Calculated properties

formula & symmetry & system & functional & remark & first plasmon energy E$_{p}$ (best-conducting or mean polarisation) [eV] \\
\hline
AcSbTe & #139 & - & r2SCAN, for the best-conducting or the mean polarisation & above a zero of ε1 at 2.11 eV that is too damped to count & 12.87 \\
magnesium zirconium sulfide Mg$_{2}$Zr$_{2}$S$_{5}$ & #164 & wavelength: 633, thickness: 10 & PBE, for the best-conducting or the mean polarisation & - & 18.28 \\
CaZnAl intermetallic & #62 & - & r2SCAN, for the best-conducting or the mean polarisation & - & 12.43 \\
BaPdAl$_{3}$ intermetallic & #107 & wavelength: 633, thickness: 10 & PBEsol, for the best-conducting or the mean polarisation & - & 11.43 \\
PdTl$_{2}$ intermetallic & #225 & - & r2SCAN, for the best-conducting or the mean polarisation & - & 9.83 \\
Sr9In5 & P4/mmm & wavelength: 555, thickness: 10 & PBEsol, for the best-conducting or the mean polarisation & - & 9.17 \\
barium niobium sulfide BaNbS$_{3}$ & #194 & - & r2SCAN+rVV10, for the best-conducting or the mean polarisation & - & 1.27 \\
sodium thallium selenide Na$_{3}$TlSe & #139 & - & r2SCAN+rVV10, for the best-conducting or the mean polarisation & - & 2.78 \\